Calculated properties

Compound; Functional; Remark; Upper-limit log10 k (k in s⁻¹) at 300 °C with 100 Pa of N₂ as bath gas
gas-phase reaction CH3CHO → CH3CO + H; a collision-limit estimate on r2SCAN-D4//PBE0-D3(BJ) with Lindemann falloff; not checked against measurements; -16.4
gas-phase reaction BH2N(C(CH3)(NCH(CH3)2))(CH(CH3)2) → BH2N(C(CH3)(NCH(CH3)2))(CHCH3) + CH3; a collision-limit estimate on ωB97M-V//PBE0-D3(BJ) with Lindemann falloff; not checked against measurements; -10.5
the gas-phase reaction Al(MeCp)I2 → Al(MeCp)I + I; a collision-limit estimate on r2SCAN-D4//PBE0-D3(BJ) with Lindemann falloff; not checked against measurements; -10.6
gas-phase reaction Al(CH3O)Cl2 → Al(HCHO)Cl2 + H; a collision-limit estimate on ωB97M(2)//PBE0-D3(BJ) with Lindemann falloff; not checked against measurements; -19.1
gas-phase reaction Al(N(CH3)2)2Cl → Al(N(CH3)2)(CH3N)Cl + CH3; a collision-limit estimate on ωB97M-V//PBE0-D3(BJ) with Lindemann falloff; not checked against measurements; -13.2
gas-phase reaction MoOBr → MoBr + O; a collision-limit estimate on CCSD(T)//PBE0-D3(BJ) with Lindemann falloff; not checked against measurements; -44.9
the gas-phase reaction Al(MeCp)(CH3)2 → AlH(CH3)2 + cyclo[C(CH2)CHCHCHCH]; transition-state theory on r2SCAN-D4//PBE0-D3(BJ) with Lindemann falloff; "the same calculation in ωB97M-V missed its lab check on main-group rates; the saddle lies below the separated products; a bond opens before this saddle, over an unknown barrier"; -2.6
gas-phase reaction N2H4 → 2 NH2; a collision-limit estimate on r2SCAN-D4//PBE0-D3(BJ) with Lindemann falloff; not checked against measurements; -9.0
the gas-phase reaction RuO3 → RuO + O2; transition-state theory on r2SCAN-D4//PBE0-D3(BJ) with Lindemann falloff; "the same calculation in ωB97M-V missed its lab check on main-group rates; the saddle lies below the separated products; the program warned about an electronic state; spin-orbit coupling is treated only roughly; the products need a change of spin"; -28.9
the gas-phase reaction RhI3 → RhI2 + I; a collision-limit estimate on r2SCAN-D4//PBE0-D3(BJ) with Lindemann falloff; "not checked against measurements; a ground state's spin is unsure; the products need a change of spin"; -3.7
the gas-phase reaction ZrBr4 → ZrBr3 + Br; a collision-limit estimate on r2SCAN-D4//PBE0-D3(BJ) with Lindemann falloff; not checked against measurements; -20.7
the gas-phase reaction SiH2I2 → SiHI2 + H; a collision-limit estimate on ωB97M(2)//PBE0-D3(BJ) with Lindemann falloff; not checked against measurements; -18.3